DFT results

Formula  Space group  Case  Functional  Remark  Surface energy [J m⁻²]
AuBaMg  P4/nmm  (101)-oriented surface, 15.9-Å-thick slab  WC  doubtful: it includes the strain energy of another functional's geometry  0.66
AlAs2B  R3m  (11-20)-oriented surface, 3.7-Å-thick slab  DFT-PBEsol  -  0.53
RhPt5Pd4  P4/mmm  (101) surface, 10.9 Å film  DFT-r2SCAN  -  1.97
BiFeSc4  C2/c  (001)-oriented surface, 7.7-Å-thick slab  DFT-HSE06  doubtful: it includes the strain energy of another functional's geometry  1.35
PbSe2Sn  P4/nmm  (100)-oriented surface, 4.4-Å-thick slab  HISS  doubtful: it includes the strain energy of another functional's geometry  0.13
SScZr  P4/nmm  (100)-oriented surface, 9.0-Å-thick slab  MACE-MPA-0 (machine-learned potential)  -  1.19
CN2NbZr2  P-3m1  (11-20)-oriented surface, 9.6-Å-thick slab  DFT-PBEsol  -  2.83
PtTa2  I4/mmm  (101)-oriented surface, 13.7-Å-thick slab  PET-OMAD-S (machine-learned potential)  -  2.73
FeLaSi2  Cmcm  (001)-oriented surface, 8.0-Å-thick slab  DFT-PBEsol  -  1.70
AsCdK  P4/nmm  (100)-oriented surface, 11.3-Å-thick slab  DFT-r2SCAN  -  0.47
Au2EuGe2  I4/mmm  (100)-oriented surface, 4.4-Å-thick slab  DFT-r2SCAN  doubtful: it includes the strain energy of another functional's geometry  0.87
CuIrSrZn  R3m  (11-20)-oriented surface, 6.4-Å-thick slab  PET-MAD-S 1.6 (machine-learned potential)  -  1.24
Ga2MgSrZn  I-4m2  (100)-oriented surface, 6.5-Å-thick slab  vdW-DF3-opt1  doubtful: it includes the strain energy of another functional's geometry  1.04
La2Sb  Pnma  (100)-oriented surface, 10.3-Å-thick slab  DFT-PBEsol  -  0.98
AuInSb  P3m1  (11-20)-oriented surface, 12.2-Å-thick slab  HSEsol  doubtful: it includes the strain energy of another functional's geometry  0.63
CuNbTe2  P21/m  (001)-oriented surface, 6.9-Å-thick slab  DFT-PBEsol  -  0.61
VMnAl2  F-43m  (110) surface, 12.4 Å film  r²SCAN+rVV10  doubtful  1.39
CeCu2Si2  I4/mmm  (100)-oriented surface, 8.1-Å-thick slab  PET-OMat-S (machine-learned potential)  -  1.50
Sc4CP2  Pbam  (010) surface, 10.3 Å film  MACE-MPA-0 (machine-learned potential)  -  1.55
Mg3Pd4Ta  P4/mmm  (110)-oriented surface, 10.3-Å-thick slab  HSE12s  doubtful: it includes the strain energy of another functional's geometry  1.34
Mo3W4  C2/m  (110)-oriented surface, 8.6-Å-thick slab  DFT-HSE06  doubtful: it includes the strain energy of another functional's geometry  3.88
KCl2  C2/m  (010) surface, 4.3 Å film  DFT (LDA)  doubtful: it includes the strain energy of another functional's geometry  0.26
Ag4AuIn  P3m1  (11-20)-oriented surface, 8.9-Å-thick slab  DFT (LDA)  doubtful: it includes the strain energy of another functional's geometry  1.17
F6PdRb2  Fm-3m  (111)-oriented surface, 14.8-Å-thick slab  DFT-r2SCAN  -  0.13